First-principles data

[rSCAN] YAu3P (P4mm): mean density of states in a window of roughly ±0.2 eV centred on E_F = 0.311 states/eV per atom
[LDA] La2TiTe (R-3m, rhombohedral), in the La2IrTe lattice: mean density of states in a window of roughly ±0.2 eV centred on E_F = 1.602 states/eV per atom, average Fermi velocity = 2.188 10⁵ m/s, near-E_F spin polarization = 36.50 %, maximum atom-resolved spin moment = 0.996 μ_B
[HSE06] MnFePtAl (F-43m, cubic) (remark: doubtful: the run may have ended in a false, metastable or unconverged electronic or spin state): mean density of states in a window of roughly ±0.2 eV centred on E_F = 1.019 states/eV per atom, near-E_F spin polarization = -74.62 %, maximum atom-resolved spin moment = 4.080 μ_B
[r2SCAN] Mo2O3 (R-3c), +1.5% uniaxial strain along [11-20], other dimensions held: mean density of states in a window of roughly ±0.2 eV centred on E_F = 0.144 states/eV per atom
[LDA] Mn2FeGe (F-43m, cubic) (remark: doubtful): mean density of states in a window of roughly ±0.2 eV centred on E_F = 0.516 states/eV per atom, average Fermi velocity = 1.635 10⁵ m/s, near-E_F spin polarization = 77.15 %, maximum atom-resolved spin moment = 2.595 μ_B
[optB88-vdW] B1 CrC: mean density of states in a window of roughly ±0.2 eV centred on E_F = 0.989 states/eV per atom, average Fermi velocity = 2.533 10⁵ m/s, near-E_F spin polarization = 52.56 %, maximum atom-resolved spin moment = 1.378 μ_B
[r2SCAN] Cd3PbSe4 (Pmmm): mean density of states in a window of roughly ±0.2 eV centred on E_F = 0.094 states/eV per atom
[r2SCAN] LaHfNi (P4/nmm, tetragonal): mean density of states in a window of roughly ±0.2 eV centred on E_F = 0.786 states/eV per atom, intraband plasma frequency ω_p (isotropic average) = 4.495 eV, free-carrier plasma energy in the ab plane = 4.116 eV, ω_p ∥ c = 5.169 eV, (ρλ)_avg over directions = 12.39 10⁻¹⁶ Ω m², basal-plane ρλ = 14.62 10⁻¹⁶ Ω m²